Computed values

VSiC₂ (P3m1) was studied in DFT-r2SCAN, where its volume per atom equals 11 A^3/atom.